DFT results

At the r²SCAN level, Sr2RhAgN (P4/mmm) shows a near-Fermi-level density of states (DOS, window half-width ≈ 0.4 eV) of 0.378 states/eV per atom, a G_Hill of 35.36 GPa, a Young's modulus (Voigt–Reuss–Hill average) of 90.64 GPa, a stiffness matrix element C11 of 109.3 GPa, a stiffness matrix element C12 of 22.42 GPa and a stiffness matrix element C13 of 35.85 GPa.
At the PBEsol level, AlCuIrRu (#99) shows a computed electronic band gap of 0.0 eV.
At the PBEsol level, Co substituting for Ni (site 3 of 3) in LaY2Ni9 (C2/m) (1 in 27) shows a near-Fermi-level density of states (DOS, window half-width ≈ 0.4 eV) of 0.968 states/eV per atom, a spin polarisation of the electronic states near the Fermi level of -13.05 %, a total magnetic moment per cell of 3.485 μB and a largest atomic spin magnetic moment of 0.992 μB.
According to r²SCAN, a (110) slab of Al₅Co₂Ni₂Rh (#123) (4.0 Å film) has a near-Fermi-level density of states (DOS, window half-width ≈ 0.2 eV) of 0.498 states/eV per atom, a spin polarisation of the electronic states near the Fermi level of 5.00 % and a largest atomic spin magnetic moment of 1.592 μB.